DFT results

Q: What does r²SCAN give for Ag8Cd16Al7SbS32 in I-42m?
A: The highest hole effective mass in any crystal direction is 4.30 m_0, the splitting between the top two valence bands at the VBM is 0.78 eV, the minimum splitting between the top two valence bands near the VBM is 0.66 eV and the absolute VBM offset between spin channels is 0.00 eV.

Task: estimate the r²SCAN result for MgBeTe2 in I-42d.
Answer: highest hole effective mass in any crystal direction 0.69 m_0, splitting between the top two valence bands at the VBM 0.05 eV, minimum splitting between the top two valence bands near the VBM 0.00 eV and absolute VBM offset between spin channels 0.00 eV

Task: estimate the r²SCAN+rVV10 result for Al₄SrO₇ in C2/c (remark: or more).
Answer: highest hole effective mass in any crystal direction 50 m_0

Task: estimate the r²SCAN result for Zr₄Bi₂O₁₁ in C2/c.
Answer: highest hole effective mass in any crystal direction 13.35 m_0, splitting between the top two valence bands at the VBM 0.11 eV, minimum splitting between the top two valence bands near the VBM 0.00 eV and absolute VBM offset between spin channels 0.00 eV

Task: estimate the r²SCAN+rVV10 result for Ba₃SiO₅ in I4/mcm (remark: or more).
Answer: highest hole effective mass in any crystal direction 50 m_0

Q: What does r²SCAN give for rock-salt CaO?
A: The highest hole effective mass in any crystal direction is 1.41 m_0, the splitting between the top two valence bands at the VBM is 0.00 eV, the minimum splitting between the top two valence bands near the VBM is 0.00 eV and the absolute VBM offset between spin channels is 0.00 eV.